First-principles data

Calculations on K2(NO2)(NO3) (Cm) with r²SCAN+rVV10 yield a total magnetic moment per atom of 0.0 μB/atom.